formula; system; functional; remark; result
Lu-doped β-Ga2O3 (C2/m, 4.17% of Ga sites substituted, 1.6×10²¹ cm⁻³); charge-neutral periodic doping, site bonded to 6 oxygen atoms, cell fixed to the undoped r2SCAN lattice, dopant site symmetry m, no spin-orbit interaction; r2SCAN meta-GGA; not checked against measurements; electron–dopant scattering potential (rms matrix element × cell volume) for states 0.67 Å⁻¹ apart and 1.21 eV from the band edge 41 eV Å³
MgZnO2 (Pmc21) with Mo on 3.12% of the Mg sites (6.6×10²⁰ cm⁻³); ordered alloy, periodic array of neutral dopants, at the undoped r2SCAN lattice, site symmetry 1, no spin-orbit coupling; LAK on r2SCAN geometries; "not checked against measurements; another form is close in energy, and other methods may prefer it"; electron–dopant scattering potential (rms matrix element × cell volume) for states 0.56 Å⁻¹ apart and 0.78 eV from the band edge 68 eV Å³
Nb-doped α-Ga2O3 (R-3c) with 3.12% of the Ga sites substituted (1.3×10²¹ cm⁻³); periodic neutral impurities, r2SCAN lattice of the undoped host, spin-orbit coupling neglected; HSE06 on r2SCAN geometries; not checked against measurements; electron–dopant scattering potential (rms matrix element × cell volume) for states 0.70 Å⁻¹ apart and 1.31 eV from the band edge 52 eV Å³
β-phase Ga2O3 (C2/m) doped on Ga sites to Y/(Y + Ga) = 1.67 at.% (6.3×10²⁰ Y atoms/cm³); periodically repeated neutral dopants, site with 6 O neighbors, r2SCAN lattice constants of the pristine host, no SOC; TASK on r2SCAN geometries; not checked against measurements; electron–dopant scattering potential (rms matrix element × cell volume) for states 0.56 Å⁻¹ apart and 0.92 eV from the band edge 32 eV Å³